Simulation summary

CaSnSe2 (P4/mmm)
functional: DFT (r2SCAN)
remark: doubtful
E_mix (ref. SnSe and CaSe, both Fm-3m): -3.243 meV/atom

(110) Mg2NiAg surface (Fm-3m), 4.5 Å slab
functional: DFT (PBEsol)
work function: 3.62 eV

Ge2SeTe (R3m), (11-20) surface, 8.2 Å film
functional: DFT (LDA)
EA: 4.24 eV

AgCuAl6 (Fm-3m), neutral Ag-site vacancy, simulation box of 32 atoms
functional: DFT (r2SCAN)
mean radial displacement of the defect's first coordination shell (positive outward): -0.048 Å
greatest distance moved by any host atom: 0.048 Å

Pd7Au (Fm-3m)
functional: SevenNet-0 (machine-learned potential)
modulus of rigidity (Hill average): 41.96 GPa
Hill-averaged Young's modulus: 116.1 GPa
elastic tensor component C11: 192.8 GPa
elastic tensor component C12: 152.5 GPa
elastic tensor component C44: 68.25 GPa
ν (Hill average): 0.383

AgAl3AsPTe2 (I2_12_12_1)
functional: DFT (r2SCAN)
average electron effective mass: 0.39 m₀

(0001) Rh surface (R-3m), 4.4 Å slab
functional: PBEsol+DMFT
largest paramagnetic-state d-shell local moment at long times: 0.219 μB
largest equal-time local magnetic moment of any d shell: 1.345 μB
quasiparticle mass renormalisation: 1.327

Ta2NbIr (P4_2/mmc), neutral Ir-site vacancy, simulation box of 32 atoms
functional: DFT (PBEsol)
N(E) within ~0.4 eV of EF: 0.746 states/eV per atom